First-principles data

According to the Bethe-Salpeter equation (on r2SCAN's bands), Mg2Nb2O9Zn2 (P-3c1, No. 165) (gap: G0W0) has a binding energy of the lowest singlet exciton by the Bethe-Salpeter equation of 0.431 eV, a height of the first bright exciton above the lowest singlet of 0.000 meV, a separation of the lowest singlet from the first that isn't dark of 0.000 meV, a total oscillator strength of the first bright exciton of 0.56 per nm³, a best-polarised oscillator strength of the first bright exciton of 0.8 per nm³ and a height of the lowest singlet exciton above the lowest triplet of 74.6 meV. According to the Bethe-Salpeter equation (on r2SCAN's bands), Al3Co2Na5O10 (R-3m, No. 166) has a binding energy of the lowest singlet exciton by the Bethe-Salpeter equation of 1.676 eV, a height of the first bright exciton above the lowest singlet of 900 meV, a separation of the lowest singlet from the first that isn't dark of 822 meV, a total oscillator strength of the first bright exciton of 1.25 per nm³, a best-polarised oscillator strength of the first bright exciton of 1.9 per nm³ and a height of the lowest singlet exciton above the lowest triplet of 674.1 meV. At the the Bethe-Salpeter equation (on r2SCAN's bands) level, F6HN (I-42m, No. 121) shows a binding energy of the lowest singlet exciton by the Bethe-Salpeter equation of 2.326 eV, a height of the first bright exciton above the lowest singlet of 0.000 meV and a total oscillator strength of the first bright exciton of 1.72 per nm³. At the the Bethe-Salpeter equation (on r2SCAN's bands) level, Br3H4In2N (P2, No. 3) shows a binding energy of the lowest singlet exciton by the Bethe-Salpeter equation of 0.337 eV, a height of the first bright exciton above the lowest singlet of 0.000 meV, a total oscillator strength of the first bright exciton of 0.65 per nm³, a best-polarised oscillator strength of the first bright exciton of 1.9 per nm³ and a height of the lowest singlet exciton above the lowest triplet of 161.8 meV. According to the Bethe-Salpeter equation (on r2SCAN's bands), Na2O3Pd (C2/m, No. 12) has a binding energy of the lowest singlet exciton by the Bethe-Salpeter equation of 0.932 eV, a height of the first bright exciton above the lowest singlet of 169 meV, a total oscillator strength of the first bright exciton of 0.17 per nm³, a best-polarised oscillator strength of the first bright exciton of 0.5 per nm³ and a height of the lowest singlet exciton above the lowest triplet of 427.7 meV. At the the Bethe-Salpeter equation (on r2SCAN's bands) level, ilmenite-type O3TiZn (R-3, No. 148) shows a binding energy of the lowest singlet exciton by the Bethe-Salpeter equation of 0.549 eV, a height of the first bright exciton above the lowest singlet of 24 meV, a separation of the lowest singlet from the first that isn't dark of 24 meV, a total oscillator strength of the first bright exciton of 0.12 per nm³, a best-polarised oscillator strength of the first bright exciton of 0.2 per nm³ and a height of the lowest singlet exciton above the lowest triplet of 119.8 meV. According to the Bethe-Salpeter equation (on r2SCAN's bands), LiCoTiO4 (Imma) has a binding energy of the lowest singlet exciton by the Bethe-Salpeter equation of 1.152 eV, a height of the first bright exciton above the lowest singlet of 642 meV, a separation of the lowest singlet from the first that isn't dark of 642 meV, a total oscillator strength of the first bright exciton of 0.31 per nm³, a best-polarised oscillator strength of the first bright exciton of 0.9 per nm³ and a height of the lowest singlet exciton above the lowest triplet of 619.5 meV. At the the Bethe-Salpeter equation (on r2SCAN's bands) level, BaClH (P4/nmm, No. 129) shows a binding energy of the lowest singlet exciton by the Bethe-Salpeter equation of 0.510 eV, a height of the first bright exciton above the lowest singlet of 442 meV and a height of the lowest singlet exciton above the lowest triplet of 121.1 meV. At the the Bethe-Salpeter equation (on r2SCAN's bands) level, CsHBrCl (Pmmn) shows a binding energy of the lowest singlet exciton by the Bethe-Salpeter equation of 1.266 eV, a height of the first bright exciton above the lowest singlet of 0.000 meV, a separation of the lowest singlet from the first that isn't dark of 0.000 meV, a total oscillator strength of the first bright exciton of 0.30 per nm³, a best-polarised oscillator strength of the first bright exciton of 0.9 per nm³ and a height of the lowest singlet exciton above the lowest triplet of 832.6 meV. At the the Bethe-Salpeter equation (on r2SCAN's bands) level, CsKSnF4 (Pnma) shows a binding energy of the lowest singlet exciton by the Bethe-Salpeter equation of 1.024 eV, a height of the first bright exciton above the lowest singlet of 5 meV, a separation of the lowest singlet from the first that isn't dark of 5 meV, a total oscillator strength of the first bright exciton of 2.70 per nm³, a best-polarised oscillator strength of the first bright exciton of 8.1 per nm³ and a height of the lowest singlet exciton above the lowest triplet of 414.2 meV. According to the Bethe-Salpeter equation (on r2SCAN's bands), I3Li6N (R-3, No. 148) has a binding energy of the lowest singlet exciton by the Bethe-Salpeter equation of 0.497 eV, a height of the first bright exciton above the lowest singlet of 106 meV, a total oscillator strength of the first bright exciton of 0.44 per nm³ and a best-polarised oscillator strength of the first bright exciton of 1.3 per nm³.